{"formula": "monoclinic Ga₂Si₂O₇", "sg": "P2₁/c", "xc": "r²SCAN+D3(BJ)", "volume [Å³/atom]": 10.8}
{"formula": "rhombohedral HgCoS₂", "sg": "R-3m", "xc": "HSE06", "calculated band gap [eV]": 0.00}
{"formula": "tetragonal BaBiS₂F(100) slab", "sg": "P4/nmm", "case": "slab thickness = 4.2 Å", "xc": "r²SCAN+SOC", "surface energy [J/m2]": 0.30}
{"formula": "monoclinic Pb₂SeTe", "sg": "Pm", "case": "Bi_Te (site 3 of 3), 1 out of 6", "xc": "optB88-vdW", "remark": "doubtful: it includes the strain energy of another functional's geometry", "substitution energy [eV]": 1.47}